First-principles data

- NiSi on AlGaAs2(001): r2SCAN with HSE06 band edges (remark: this method failed a lab check: a barrier's change between two contacts on one III–V crystal; this method failed a lab check: a barrier's change between two nitrides or other such compounds on Si or Ge) Schottky barrier height for electrons 0.80 eV, Schottky barrier height for holes 0.94 eV
- CdTe(001)–Sc₅Si₃ interface: DFT (r2SCAN) interface energy E_int -0.24 J/m2
- Mn5Si3-type Ti₅Si₃(101̄0)/cubic GeTe(110) interface: r2SCAN+rVV10 with HSE06 band edges (remark: this method failed a lab check: a barrier's change between two metals on one substrate) Schottky barrier height for electrons 0.42 eV, Schottky barrier height for holes -0.14 eV
- InP/In₀.₅Al₀.₁₈₇₅Ga₀.₃₁₂₅As interface grown on InP(001): HSE06 + spin-orbit coupling barrier height for electrons going from InP to In₀.₅Al₀.₁₈₇₅Ga₀.₃₁₂₅As -0.111 eV, barrier height for holes going from InP to In₀.₅Al₀.₁₈₇₅Ga₀.₃₁₂₅As -0.342 eV, calculated band gap Eg of InP 1.384 eV, calculated band gap Eg of In₀.₅Al₀.₁₈₇₅Ga₀.₃₁₂₅As 0.931 eV
- MgSe₁₋ₓTeₓ (x = 0.375)/MgS₀.₂₅Se₀.₃₁₂₅Te₀.₄₃₇₅ interface grown on GaSb(001): HSE06 + spin-orbit coupling barrier height for electrons going from MgSe₀.₆₂₅Te₀.₃₇₅ to MgS₀.₂₅Se₀.₃₁₂₅Te₀.₄₃₇₅ 0.062 eV, barrier height for holes going from MgSe₀.₆₂₅Te₀.₃₇₅ to MgS₀.₂₅Se₀.₃₁₂₅Te₀.₄₃₇₅ -0.004 eV, calculated band gap Eg of MgSe₀.₆₂₅Te₀.₃₇₅ 2.824 eV, calculated band gap Eg of MgS₀.₂₅Se₀.₃₁₂₅Te₀.₄₃₇₅ 2.883 eV
- Pnma Nb2C(201) on Fm-3m Pd(100): r2SCAN+rVV10 work of interfacial separation 4.59 J/m2, shortest nearest-neighbor distance across the interface 2.08 angstrom, ΔΦ (Nb₂C relative to Pd) -1.29 eV
- Sb-for-Ge/Si substitution at the PtSi(110)/Si₀.₅Ge₀.₅(111) heterointerface, 1.25·10¹⁴ at./cm²: DFT (r2SCAN) (remark: a lone dopant may differ; an idealized interface; this method failed its lab check) E_rel (Si site, Si₀.₅Ge₀.₅ interior, main interface site = 0) 1.09 eV, E_rel (Ge site, Si₀.₅Ge₀.₅ interior, main interface site = 0) 1.07 eV, E(Si site, 6th atomic layer of Si₀.₅Ge₀.₅) − E(main interface site) 0.80 eV, relative energy ΔE at the substitutional Si site in the third atomic layer of Si₀.₅Ge₀.₅ (main interface site taken as zero) 0.40 eV, energy for Ge-site substitution in the second Si₀.₅Ge₀.₅ atomic layer with respect to the main interfacial site 0.16 eV, energy for Si-site substitution in the second Si₀.₅Ge₀.₅ atomic layer with respect to the main interfacial site 0.11 eV
- hexagonal AlN(112̄0)/ilmenite-type CaSnO₃(0001) interface: r2SCAN+rVV10 work of interfacial separation 1.35 J/m2, shortest nearest-neighbor distance across the interface 1.90 angstrom, interface dipole 3.15 eV
- Si(001)–Sc₅Si₃ interface, with segregated Sb: r2SCAN with HSE06 band edges (remark: this method failed its lab check) Schottky barrier height for electrons 0.22 eV, Schottky barrier height for holes 0.89 eV
- Ta3B4 on InAlAs2(001): DFT (r2SCAN) interface energy E_int 1.82 J/m2
- columbite-type CaNb₂O₆(010) on a rhombohedral ZnPtF₆(011̄2) substrate: r2SCAN+rVV10 with HSE06 band edges barrier height for holes going from CaNb₂O₆ to ZnPtF₆ 0.20 eV, barrier height for electrons going from ZnPtF₆ to CaNb₂O₆ 1.22 eV
- ML α-In₂Se₃ (octahedral In down)/PdTe₂ interface: r2SCAN+rVV10 rigid work of separation 0.335 J/m2, out-of-plane spacing between the 2D layer and the electrode 3.03 angstrom, WF of the contact 4.777 eV, vacuum level shift on adding the 2D layer -0.925 eV
- amorphous Al₀.₆Dy₀.₄O₁.₅ deposited on 4H-SiC: DFT (r2SCAN) (remark: a learned potential made the glass) gate insulator density ρ_ins 5.436 g/cm3, high-frequency dielectric constant of the insulator 3.145
- R-3 ZnPtF6(01-12) on R-3m KLuS2(10-14): r2SCAN+rVV10 with HSE06 band edges barrier height for holes going from ZnPtF₆ to KLuS₂ -3.48 eV, barrier height for electrons going from KLuS₂ to ZnPtF₆ -2.49 eV
- Mg(0001)/AlN(101̄0) (wurtzite structure): r2SCAN+rVV10 (remark: this method failed its lab check) work of separation (WoS) 1.54 J/m2, W_adh (upper limit 2 × metal surface energy) 1.33 J/m2, Young contact angle θY 0 degrees
- monoclinic MoTe₂(001)/cubic HfO₂(111) interface: r2SCAN+rVV10 with HSE06 band edges (remark: this method failed a lab check: a barrier's change between two metals on one substrate) Schottky barrier height for electrons 2.77 eV, Schottky barrier height for holes 2.66 eV